Calculated properties

Compound	Case	Method	Remark	C_Q(¹⁷O) [MHz]
low-density a-InGaZnO₄ (ρ = 5.24 g/cm³)	O atom (bonded to 3 In; to 4 In without the defect; 3.53 Å from the defect) at interstitial H (charge -1; as a hydroxyl; nearest metals Zn at 2.4 Å, Zn at 2.4 Å, Ga at 2.6 Å, In at 2.9 Å and In at 3.5 Å)	LAK on r2SCAN geometries	such values missed their lab check; a learned potential made the glass; it may ionize in a larger cell; metals trap two of the electrons, and in HSE06 such forms are almost never as stable as charge +1	1.82